1. Li2CuSb in Fm-3m: DFT-PBEsol lattice constant a 6.250 Å, density 5.419 g/cm³, mean distance to the nearest neighbour 2.706 Å